Relaxed structures from a DFT study of an O vacancy near the interface of ZrO2/SiO2 on Si(001)

They can include metastable forms and reference structures, such as a clean host or a free molecule. Learned potentials proposed many of the starting structures, and made any amorphous part.

A periodic cell (H8O259Si244Zr66, charge -1, net moment 1 μB), relaxed in HSE06:
577
Lattice="10.8885 10.8885 0 -10.8885 10.8885 0 1.0815 -0.3679 38.1182" pbc="T T T"
O -2.553 8.108 0.248
O -8.022 13.604 0.176
O 2.87 13.608 0.186
Si -1.409 9.26 0.292
Si -6.845 14.728 0.298
Si 4.044 14.735 0.304
O -2.556 18.993 0.252
Si -1.413 20.145 0.3
Si 1.612 1.707 0.416
Si 2.023 7.041 0.392
Si 1.61 12.609 0.435
Si 2.02 17.931 0.38
Si -3.666 6.96 0.515
Si -6.767 9.38 0.452
Si 4.12 9.383 0.456
Si -3.675 17.852 0.525
Si -1.696 3.562 0.639
Si -3.37 12.671 0.591
Si 7.517 12.677 0.598
Si -1.701 14.452 0.641
Si 0.26 8.136 1.568
Si -8.047 10.933 1.643
Si 2.84 10.937 1.645
Si 0.26 19.022 1.568
Si 3.04 5.447 1.736
Si -2.396 10.896 1.739
Si 8.489 10.897 1.742
Si -5.205 13.658 1.675
Si 5.683 13.664 1.681
Si 3.034 16.342 1.733
Si -2.562 5.374 1.825
Si -5.239 8.178 1.767
Si 5.646 8.183 1.776
Si -2.569 16.262 1.827
Si 0.119 2.741 1.862
Si 0.113 13.639 1.874
Si -1.087 6.785 3.018
Si -9.348 9.524 3.019
Si 1.54 9.525 3.019
Si -6.606 12.259 2.999
Si 4.282 12.262 3
Si -1.09 17.672 3.018
Si 1.571 4.143 3.081
Si -6.539 6.792 3.144
Si 4.35 6.789 3.148
Si -3.844 9.561 3.068
Si 7.042 9.563 3.074
Si 1.568 15.039 3.085
Si -1.093 1.284 3.211
Si -3.953 4.1 3.18
Si -1.095 12.174 3.213
Si -3.957 14.984 3.179
Si -7.967 8.182 4.406
Si -2.472 8.156 4.391
Si 2.921 8.182 4.405
Si -5.249 10.906 4.404
Si 5.637 10.909 4.406
Si -7.95 13.619 4.398
Si 2.936 13.622 4.396
Si -2.473 19.044 4.392
Si -2.529 2.7 4.456
Si 0.225 5.476 4.457
Si -10.623 10.825 4.514
Si 0.266 10.828 4.513
Si -2.531 13.588 4.457
Si 0.222 16.367 4.461
Si -5.239 5.459 4.555
Si -5.237 16.345 4.557
Si -1.148 4.084 5.791
Si 4.26 4.073 5.825
Si -3.825 6.828 5.821
Si 1.577 6.837 5.797
Si -6.595 9.536 5.781
Si -1.143 9.491 5.814
Si 4.292 9.536 5.78
Si -3.898 12.244 5.8
Si 6.989 12.245 5.799
Si -9.274 12.251 5.806
Si 1.613 12.254 5.805
Si -1.149 14.972 5.793
Si 4.257 14.963 5.821
Si -3.823 17.715 5.824
Si 1.576 17.725 5.799
Si -1.144 20.377 5.816
Si 0.22 2.72 7.149
Si -2.515 10.88 7.134
Si 8.368 10.877 7.133
Si -2.49 5.441 7.182
Si 2.919 5.468 7.155
Si -5.22 8.184 7.157
Si 0.215 8.152 7.183
Si 5.668 8.184 7.156
Si -7.929 10.898 7.18
Si 2.957 10.9 7.178
Si -5.242 13.61 7.162
Si 0.22 13.609 7.152
Si 5.64 13.609 7.157
Si -2.489 16.329 7.185
Si 2.916 16.353 7.156
Si 0.213 19.036 7.186
Si -1.169 1.355 8.492
Si -3.888 4.076 8.512
Si 1.566 4.111 8.505
Si -6.589 6.803 8.51
Si 4.302 6.806 8.513
Si -9.311 9.52 8.517
Si -3.851 9.54 8.519
Si 1.577 9.526 8.518
Si 7.031 9.539 8.522
Si -1.166 12.247 8.498
Si -6.567 12.259 8.544
Si 4.317 12.26 8.543
Si -3.881 14.965 8.521
Si 1.565 14.996 8.511
Si -1.139 6.803 8.552
Si -1.139 17.687 8.559
Si 11.06 10.859 9.843
Si 2.959 2.783 9.852
Si -5.238 5.438 9.881
Si 0.215 5.438 9.9
Si 5.655 5.442 9.885
Si -7.931 8.173 9.88
Si -2.515 8.171 9.898
Si 2.958 8.18 9.88
Si 8.368 8.169 9.899
Si -5.183 10.904 9.888
Si 0.174 10.865 9.852
Si 5.695 10.904 9.891
Si -2.532 13.594 9.883
Si 8.345 13.588 9.868
Si 2.955 13.664 9.86
Si 0.215 16.321 9.91
Si 1.564 1.376 11.078
Si 1.563 12.265 11.103
Si -1.208 4.084 11.2
Si -3.895 6.809 11.236
Si 1.589 6.819 11.234
Si 6.992 6.811 11.249
Si -6.519 9.523 11.214
Si 4.358 9.531 11.227
Si -1.197 14.972 11.231
Si 1.59 17.7 11.242
Si 4.32 4.103 11.291
Si -1.178 9.534 11.286
Si 9.707 9.532 11.281
Si -3.857 12.243 11.31
Si 7.025 12.241 11.306
Si 4.318 14.986 11.292
Si 0.163 2.649 12.427
Si -7.905 10.978 12.397
Si 2.968 10.971 12.432
Si 0.178 13.54 12.471
Si -2.548 5.456 12.591
Si 2.968 5.517 12.623
Si 0.222 8.167 12.599
Si -2.545 16.354 12.613
Si 2.969 16.395 12.633
Si 0.219 19.055 12.595
Si -5.198 8.165 12.657
Si 5.684 8.175 12.665
Si -2.554 10.845 12.721
Si 8.329 10.841 12.714
Si -5.207 13.618 12.68
Si 5.677 13.613 12.682
Si 1.515 4.041 13.692
Si -9.205 9.607 13.722
Si 1.535 14.932 13.749
Si 1.666 9.599 13.77
Si -1.161 6.812 13.947
Si -6.612 12.203 13.942
Si 9.782 12.213 13.928
Si -1.107 12.207 13.959
Si 4.275 12.207 13.96
Si 7.018 15.004 14.046
Si -1.154 17.715 13.973
Si -6.62 6.899 14.076
Si 4.25 6.919 14.081
Si -3.877 15.007 14.057
Si -3.881 9.472 14.172
Si 7.009 9.476 14.182
Si 0.568 0.185 15.131
Si 2.606 2.529 15.056
Si 0.044 5.171 15.073
Si 2.62 13.408 15.117
Si 0.041 16.069 15.104
Si -2.164 2.957 15.214
Si -7.606 8.764 15.198
Si 3.28 8.782 15.249
Si -5.795 10.397 15.239
Si 0.558 11.065 15.19
Si -2.17 13.849 15.229
Si 5.853 5.765 15.349
Si 5.101 10.404 15.253
Si -5.021 5.745 15.364
Si -2.643 7.842 15.494
Si 8.245 7.852 15.523
O 1.56 1.395 15.599
O 1.56 12.275 15.617
O -1.045 4.074 15.672
O -1.056 14.972 15.687
O -3.822 6.762 15.793
O 7.066 6.764 15.78
H 0.837 5.793 16.154
H 0.811 16.687 16.204
O 3.012 3.41 16.359
O 8.169 13.084 16.546
O 3.024 14.193 16.475
O 0.289 21.097 16.495
O 0.324 10.254 16.593
H -5.523 10.817 16.643
O -2.714 13.087 16.565
O 2.474 19.509 16.643
O 2.509 8.682 16.721
H 5.381 10.829 16.654
O 5.136 5.417 16.765
O 5.177 16.233 16.779
O -1.966 8.105 16.971
O -2.015 18.988 17.029
Si 1.269 20.231 17.475
Si 1.298 9.382 17.576
Si 2.571 3.429 17.917
O -4.408 14.448 17.937
O -0.842 5.941 18.014
Si 2.563 14.28 18.027
O 6.455 14.344 18.004
O 1.067 4.039 18.092
Si -3.022 13.62 18.066
Si 7.885 13.586 18.063
O 1.059 14.92 18.135
O -0.883 16.834 18.079
Si 5.318 4.653 18.169
Si -1.09 7.526 18.225
O 0.351 8.259 18.24
Si 5.33 15.489 18.201
O 0.343 19.134 18.201
Si -1.105 18.425 18.268
O -8.27 12.801 18.426
O -1.662 3.513 18.492
O -1.663 14.391 18.528
O 3.82 4.199 18.627
O -8.952 10.282 18.594
Si -0.39 4.526 18.676
O 1.966 10.281 18.738
O 2.592 12.813 18.67
O 3.825 15.085 18.678
Si -0.398 15.414 18.719
O -3.412 12.424 19.045
O 7.611 12.352 19.04
O -4.926 5.519 19.371
O 5.916 5.569 19.358
Si -8.851 11.673 19.399
Si 2.023 11.647 19.619
O -1.855 7.758 19.652
O -1.786 18.738 19.731
O 0.551 1.295 19.843
O -4.27 10.134 20.041
O 0.511 12.091 20.012
O 6.713 10.1 20.074
O -0.188 4.732 20.253
O -0.187 15.635 20.289
Si 7.611 11.438 20.363
Si -3.413 11.481 20.351
O 9.196 11.127 20.634
O -1.835 11.165 20.602
O -7.922 11.504 20.693
Si -4.51 5.165 20.904
Si -4.532 16.102 20.882
O 2.902 11.478 20.955
Si -0.387 1.042 21.118
O -3.083 15.464 21.15
O -3.068 4.496 21.158
Si -0.549 11.911 21.196
Si -1.662 7.986 21.258
Zr -4.91 8.774 21.326
Si -1.682 18.937 21.347
Zr 5.962 8.84 21.389
O 5.262 15.047 21.538
O -5.618 15.052 21.509
O -4.514 6.63 21.599
O 6.334 6.686 21.573
O -6.778 8.2 21.559
O -0.475 8.939 21.611
O 7.095 12.121 21.72
O -3.923 12.172 21.713
O 3.215 16.653 21.75
O 3.275 5.791 21.778
Zr -1.173 4.482 21.891
Zr -1.192 15.359 21.912
O -0.582 19.925 21.863
O -0.785 2.398 21.972
O 4.119 8.269 21.992
O -0.874 13.317 21.991
O 2.786 3.207 22.129
O -1.542 6.575 22.105
O -2.997 8.538 22.059
O 7.823 8.589 22.111
O -1.567 17.509 22.143
O 1.584 18.657 22.207
O 0.501 0.361 22.313
Si 3.872 4.371 22.257
O 1.539 7.677 22.275
O 2.845 14.053 22.276
Si 3.872 15.287 22.298
Si 3.073 18.146 22.357
Si 3.013 7.203 22.497
O 0.068 11.154 22.491
Zr -7.977 11.973 22.602
O 5.352 10.323 22.662
O -5.271 10.065 22.779
Zr 3.132 11.935 22.884
O 0.374 4.822 23.246
Zr 0.663 9.216 23.224
O 0.38 15.71 23.23
Zr 0.8 20.158 23.238
O -8.151 10.024 23.337
Zr -3.302 6.697 23.416
Zr 7.556 6.675 23.417
O 2.549 9.964 23.395
O -6.25 12.519 23.549
Zr -4.33 11.744 23.617
Zr 6.571 11.778 23.617
O 4.886 12.862 23.695
O 1.572 12.702 23.826
O 1.612 1.922 23.881
O 3.871 4.52 23.924
O -4.429 5.076 23.934
O 3.833 15.529 23.944
O -4.453 15.949 23.934
O -2.046 4.9 24.017
O -2.049 15.809 23.996
O 3.445 18.208 24.009
Zr -0.424 1.622 24.061
O 5.862 7.651 24.139
Zr -0.494 12.407 24.131
O -2.468 12.866 24.136
O 8.42 12.925 24.082
O 3.338 7.196 24.155
O -4.949 7.676 24.204
Zr 4.422 9.223 24.241
Zr 1.838 3.907 24.284
Zr 1.837 14.725 24.254
Zr -6.403 9.34 24.411
O 0.561 7.838 24.788
O 10.71 10.698 24.817
Zr -0.463 16.965 24.785
O 0.608 18.779 24.784
Zr -0.493 6.034 24.866
O -2.132 7.464 24.882
O -0.33 10.579 24.91
O -2.153 18.379 24.851
O 6.229 10.18 24.976
Zr 5.006 5.945 25.129
Zr 7.506 14.542 25.118
Zr -3.419 14.581 25.136
Zr 5.028 16.886 25.076
O 3.699 11.24 25.178
O -4.738 10.32 25.253
O -4.521 12.897 25.307
O 0.076 3.112 25.383
O -7.257 11.124 25.421
O 0.105 13.977 25.372
O 1.369 16.396 25.518
O 1.362 5.512 25.58
O 6.589 12.59 25.63
Zr -6.487 13.028 25.727
Zr 4.541 13.108 25.863
O 2.67 3.112 26.027
O 2.706 13.91 25.991
O 5.599 14.926 26.031
O 3.666 8.797 26.13
Zr 2.11 7.345 26.168
O -7.203 8.666 26.197
O -5.336 15.038 26.158
Zr 2.116 18.205 26.175
O 6.713 6.372 26.419
O -4.217 6.289 26.462
O 8.666 9.811 26.602
O 3.718 16.893 26.613
O -1.114 5.981 26.743
O 3.726 6.09 26.661
O -1.08 16.934 26.676
O -2.45 9.69 26.841
Zr 6.864 10.683 26.838
Zr -2.592 7.586 26.907
Zr 8.339 7.641 26.868
Zr 10.604 10.481 26.92
O -2.89 3.748 27.024
O 1.228 9.144 27.03
Zr -0.522 10.375 26.956
Zr 2.982 10.494 27.026
O 1.423 11.673 27.006
O -2.922 14.671 27.043
O 1.531 0.812 27.123
O 1.317 20.033 27.084
O -0.925 1.493 27.176
Zr -7.774 10.399 27.206
O -0.995 12.339 27.163
Zr 0.965 2.739 27.3
Zr -4.4 10.456 27.299
Zr 0.913 13.601 27.255
O 4.707 11.763 27.463
O -6.176 12.052 27.503
O 6.552 8.887 27.704
Zr 6.488 15.757 27.976
Zr -4.387 15.909 27.981
O -0.9 18.847 28.148
O 1.875 6.892 28.221
O -0.897 7.931 28.151
O 1.848 17.724 28.204
O 7.274 12.028 28.308
O -0.505 14.819 28.32
O -0.503 3.943 28.374
O -3.66 12.084 28.364
O 2.27 3.77 28.507
Zr -2.039 13.391 28.52
Zr 8.899 13.392 28.545
O 4.911 14.481 28.518
O 2.242 14.614 28.452
Zr 3.319 16.319 28.595
O -2.836 17.128 28.641
O 4.894 3.871 28.693
Zr 3.366 5.511 28.678
O -2.911 6.206 28.696
Zr -0.959 5.89 28.913
Zr -0.914 16.773 28.854
O -5.705 6.287 28.969
O 5.198 6.505 28.97
O 2.793 9.697 29.007
O 10.615 10.366 29.018
Zr 0.827 8.531 29.135
O -0.304 10.338 29.052
O -8.175 9.659 29.212
Zr 0.789 19.423 29.179
Zr 5.602 12.736 29.346
Zr -5.288 12.988 29.262
O -5.431 10.261 29.396
Zr -4.97 8.126 29.495
Zr 5.802 8.395 29.542
O 0.877 12.765 29.549
O -3.586 14.434 29.547
O 0.896 1.901 29.57
O 7.293 14.352 29.552
O 5.398 10.518 29.828
O 3.719 12.392 30.046
O -7.047 12.376 30.078
O 0.138 6.98 30.292
O 0.138 17.83 30.282
Zr 2.371 2.935 30.388
O -1.665 12.773 30.429
O 9.228 12.756 30.443
Zr 2.338 13.838 30.369
O 2.879 15.969 30.505
O 2.891 5.12 30.559
O -3.398 8.209 30.563
O 7.393 8.237 30.576
Zr -7.052 10.316 30.637
Zr 3.574 10.362 30.681
Zr -0.025 11.389 30.753
Zr 10.889 11.38 30.776
O -1.337 4.645 30.955
O -1.328 15.526 30.952
O -6.256 8.492 31.093
O 4.444 8.515 31.082
O 0.958 9.385 31.053
O 0.744 20.252 31.098
O -5.019 13.446 31.407
O 5.844 13.393 31.415
Zr 7.917 14.135 31.557
Zr -2.964 14.158 31.556
O 1.963 0.879 31.755
O 1.954 11.77 31.791
O 1.08 3.698 31.851
O 1.075 14.575 31.862
Si -3.141 8.44 32.134
Si 7.702 8.437 32.144
Si -0.289 4.503 32.162
O 3.527 14.292 32.239
Si -0.292 15.383 32.165
O 3.526 3.389 32.259
O -3.787 4.945 32.268
Zr 0.305 7.902 32.33
O -3.781 15.857 32.286
O 2.437 7.224 32.447
O -1.676 7.925 32.449
O 2.456 18.116 32.396
O -1.743 18.743 32.444
Zr 0.236 18.763 32.351
O -3.441 9.989 32.484
O 7.472 9.986 32.512
O -1.018 11 32.467
O 9.882 11.049 32.498
Zr 2.534 5.192 32.646
Zr 2.533 16.084 32.618
Si -6.028 13.5 32.681
Si 4.84 13.497 32.693
O 0.361 5.833 32.793
O -7.629 9.848 32.805
O -3.071 12.631 32.819
O 7.803 12.632 32.838
O 0.368 16.707 32.8
O 3.202 9.858 32.894
O -4.313 7.603 32.967
O 6.506 7.622 32.971
O -6.586 12.007 33.028
Zr -6.785 7.963 33.135
Si -2.489 11.164 33.104
Si 8.407 11.173 33.126
Si -8.104 11.369 33.107
O 4.258 12.028 33.088
O 4.759 5.959 33.167
Zr 4.089 7.981 33.153
Si 2.749 11.385 33.173
O 4.788 16.855 33.162
O -1.066 3.596 33.295
Si -4.456 5.958 33.294
Si 6.4 5.966 33.301
O -1.075 14.489 33.303
O -5.434 14.191 34.038
O 5.438 14.203 34.041
O 0.348 8.718 34.15
O 0.306 19.608 34.151
O 1.99 0.766 34.458
O 1.931 11.692 34.5
O 2.442 5.228 34.614
O 2.456 16.13 34.585
O -3.643 5.83 34.705
O -2.629 10.966 34.727
O 8.257 10.973 34.747
O -3.682 16.752 34.718
Si -0.859 3.427 34.938
Si -0.877 14.331 34.948
O 3.443 7.632 35.018
O 3.434 18.533 34.999
O 0.656 2.845 35.291
O 0.645 13.784 35.318
O 3.514 2.518 35.53
O -1.206 4.895 35.514
O -1.586 7.451 35.463
O -2.06 13.387 35.473
O 3.5 13.428 35.547
O 8.831 13.393 35.474
O -1.248 15.794 35.518
O -1.607 18.347 35.478
Si 1.995 1.91 35.613
Si 2.472 6.471 35.639
Si -0.1 8.139 35.575
Si 1.974 12.841 35.646
Si -5.756 13.675 35.561
Si 5.123 13.69 35.566
Si 2.469 17.367 35.62
Si -0.117 19.025 35.581
Si -2.356 6.045 35.679
O -4.663 12.462 35.723
O 6.221 12.481 35.727
Si -2.391 16.948 35.689
Si -3.054 12.133 35.756
Si 7.83 12.147 35.764
O 0.966 17.884 35.941
O 0.976 7.002 35.966
O -0.072 9.219 36.822
O -5.441 14.673 36.818
O 5.441 14.686 36.825
O -0.07 20.101 36.829
O 1.914 1.208 37.078
O 2.906 5.894 37.1
O 1.895 12.131 37.105
O 2.901 16.792 37.083
O -2.992 5.987 37.175
O -3.02 16.886 37.187
O -2.719 11.666 37.259
O 8.159 11.68 37.267
H -0.134 3.618 37.428
H -5.037 9.588 37.362
H 5.851 9.586 37.365
H -0.137 14.517 37.435
O -6.774 7.888 38.098
O 4.115 7.887 38.106
